First-principles data

Formula; Symmetry; Functional; Frequency of the strongest IR mode [cm-1]; IR intensity of the most intense mode [km/mol]; Total intensity of the IR-active modes [km/mol]; Highest polar longitudinal optical phonon frequency [cm-1]
Ca4GeSe5; I4, no. 79; r²SCAN+rVV10 and r²SCAN; 188; 994; 3379; 259
TiOF2 (titanium oxydifluoride); C2221, no. 20; r²SCAN+rVV10 and r²SCAN; 549; 1291; 5339; 1032
ThBaBr6; Pmma, no. 51; r²SCAN+rVV10 and r²SCAN; 102; 299; 998; 182
CrB2O4; C2/c, no. 15; r²SCAN+U and HSE06; 1030; 1783; 6399; 1256
Ga2GeO5; Pnnm; r²SCAN; 466; 739; 5120; 864
Cu5La4BaO12; P4/m, no. 83; r²SCAN and HSE06; 294; 2683; 14424; 668
Y2SrBa3Sb2O12; R3, no. 146; r²SCAN; 614; 3544; 16505; 756
Cr2AgYO8; I-4, no. 82; r²SCAN; 858; 4781; 9632; 949
FeBa2O3F; P4/nmm, no. 129; r²SCAN+U and HSE06; 286; 2217; 4715; 615
Cr(N2H5)2(SO4)2; P-1; r²SCAN+rVV10 and HSE06; 3071; 2886; 18168; 3437
PbP7; P21/c, no. 14; r²SCAN; 34; 65.2; 643; 488
CuN4H12I4; C2/m, no. 12; r²SCAN+rVV10 and HSE06; 3359; 1893; 8846; 3483
VGaF4; C2/c, no. 15; r²SCAN+U and HSE06; 456; 767; 2646; 625
Cd2P3Cl; C2/c, no. 15; r²SCAN; 138; 202; 778; 449
CoCuP2O7; P1, no. 1; r²SCAN+U and HSE06; 1071; 1585; 9101; 1236
Zn2HgMgS4; I-42m, no. 121; r²SCAN; 258; 937; 2562; 400